When tetragonal AlZnSc₂ [P4/mmm, no. 123] is calculated with GAM, the E_f is -0.35 eV atom⁻¹. When Ag3AuS6 [P1] is calculated with PBEsol+D3(BJ) (remark: doubtful: it includes the strain energy of another functional's geometry), the E_f is 0.07 eV atom⁻¹. We ran r2SCAN+D3(BJ) on trigonal In₂Mg₂Se₃Te₂ [P3̄m1, no. 164] and found that its E_f is -0.92 eV atom⁻¹. When monoclinic VNb₃Se₁₀ [Pm, no. 6] is calculated with DFT-r2SCAN, the E_f is -0.59 eV atom⁻¹. We ran DFT-PBEsol on tetragonal CuPO₃ [P4₂/mnm, no. 136] and found that its E_f is -1.50 eV atom⁻¹. We ran WC on cubic CuW₂Ta [Fm3̄m, no. 225] and found that its E_f is 0.42 eV atom⁻¹. When rhombohedral NbSrSb₂ [R3̄m, no. 166] is calculated with optB88-vdW (remark: doubtful: it includes the strain energy of another functional's geometry), the E_f is -0.45 eV atom⁻¹. We ran r2SCAN+SOC on hexagonal RuTi₆TeSe [P6̄2c, no. 190] and found that its E_f is -0.58 eV atom⁻¹. When hexagonal Ga₆In₂Y [P6/mmm, no. 191] is calculated with DFT-PBEsol, the E_f is -0.16 eV atom⁻¹. When rhombohedral ZnPb₃Se₂Te₂ [R3̄m, no. 166] is calculated with SevenNet-0 (machine-learned potential), the E_f is -0.41 eV atom⁻¹. When orthorhombic Al₅GaNi₆ [Cmmm, no. 65] is calculated with AM05 (remark: doubtful: it includes the strain energy of another functional's geometry), the E_f is -0.65 eV atom⁻¹. We ran DFT-PBEsol on monoclinic Au₂BaAs₂ [P2₁/m, no. 11] and found that its E_f is -0.59 eV atom⁻¹. We ran PET-OMat-S (machine-learned potential) on hexagonal PdZrSi [P6̄2m, no. 189] and found that its E_f is -0.96 eV atom⁻¹. When tetragonal ordered Hf₀.₅Zr₀.₅Pt₆In [I4/mmm, no. 139] is calculated with DFT-PBEsol, the E_f is -0.77 eV atom⁻¹. When hexagonal Mo₂WSe₆ [P6̄m2, no. 187] is calculated with r2SCAN+rVV10, the E_f is -0.69 eV atom⁻¹. We ran DFT-r2SCAN on orthorhombic Cu₂CaO₃ [Cmmm, no. 65] and found that its E_f is -1.53 eV atom⁻¹.